Computed values

r2SCAN run on LiH in Fm-3m, (001) surface, 22.1 Å film finished: ionization potential = 4.30 eV